Calculated properties

orthorhombic Pd2B in Pnnm, substitutional Bi on the Pd site, 1 in 16; PET-OMat-S (machine-learned potential); substitution energy 2.7 eV
CaPdAgSi2, (100)-cut slab, about 10 Å thick, with Cu for the outermost Ag; PBEsol; density of states within about 0.2 eV of the Fermi level 0.533 states/eV per atom
Mo2Co3Si4 in Imm2, (010) surface, 11.6 Å film; r2SCAN; density of states within about 0.2 eV of the Fermi level 0.324 states/eV per atom
tetragonal TaVW4Mo2 in P-4m2; r2SCAN; density of states within about 0.4 eV of the Fermi level 0.429 states/eV per atom
delafossite AgInO2 in R-3m, Zr substituting for In, 1 in 7; LDA (remark: doubtful: it includes the strain energy of another functional's geometry); substitution energy -4.2 eV
Fe2Co5Ge in Pbam, (100) surface, 9.7 Å film; PBEsol; mean distance to the nearest neighbour 2.351 Å; distance between the film's outermost nuclei 8.945 Å; shortest distance between two atoms 2.297 Å
monoclinic Al3In2GaP4As2 in Cm; HSE06; volume 23 Å³/atom
orthorhombic Zr2Zn3(001) surface in Cmcm, 8.4 Å film; r2SCAN+SOC; work function 4.1 eV